With SCAN, we obtain for paraelectric lithium metaniobate (remark: doubtful) a hole mass (harmonic mean over directions) of 0.809 m_e.

Calculations on KScHf2O6 (space group I-42m) with GGA-PBEsol yield a lowest optical phonon at the zone centre (negative if imaginary) of -228.8 cm⁻¹, a mean electronic relative permittivity of 4.864, a long-wavelength refractive index (mean over directions) of 2.205 and a birefringence (extraordinary less ordinary index) of 0.069.

With LDA, we obtain for ScInN2 (space group R-3m) (-0.75% uniaxial strain along [0001]) an energy relative to the unstrained cell of 0.670 meV/atom and a uniaxial stress, positive in tension of -2.460 GPa.

Calculations on CuPdCo (space group P-3m1, trigonal) ((0001) biaxial strain, ε = +1.5%) with GGA-PBEsol yield a lattice constant a of 2.650 Å, a lattice constant c of 12.39 Å, a density of 10.09 g/cm³, a mean distance to the nearest neighbour of 2.549 Å, a shortest distance from Cu to its first shell of neighbours of 2.497 Å and a longest distance from Cu to its first shell of neighbours of 2.650 Å.

With GGA-PBEsol, we obtain for Ni3PdSi2 (space group P-3m1, trigonal) (at p = 4.5 GPa) a density of states within about 0.2 eV of the Fermi level of 0.541 states/eV per atom.

Calculations on Cs2TiF6 (cesium hexafluorotitanate(IV)) (space group P-3m1, trigonal) (under uniaxial strain of -2.4% in the [1-100] direction) with PET-OMat-S+D3(BJ) (machine-learned potential) yield an energy relative to the unstrained cell of 1.286 meV/atom and a uniaxial stress, positive in tension of -0.902 GPa.

Calculations on a 2D sheet of TiSn2S6 with GGA-PBE yield a calculated band gap of 0.5 eV.

Calculations on ordered ZrS0.5Se1.5 (space group C2, monoclinic) (at the lattice parameters of Sn2SSe3) with GGA-PBEsol yield a mean distance to the nearest neighbour of 2.471 Å and a mean distance from the Zr site to its 4 nearest neighbours of 2.493 Å.

Calculations on SrCaRu2O6 (space group I-42m) (+2.4% biaxial strain in the (001) plane) with GGA-PBE yield a volume of 12 Å³/atom.

Calculations on WMoS3Se (space group P3m1) (+2.25% shear strain between [1-100] and [11-20]) with rev-vdW-DF2 yield a calculated band gap of 0.7 eV.

Calculations on TiHfSrBaO6 (space group Pmmm, orthorhombic) with PBE+U yield a volume of 14 Å³/atom.

Calculations on AgBGe (space group P6_3/mmc, hexagonal) with MACE-MPA-0 (machine-learned potential) (remark: doubtful: it relaxed to a cell whose proportions differ from the given one's by over 8%; without LO-TO splitting) yield a top optical phonon of 595 cm-1.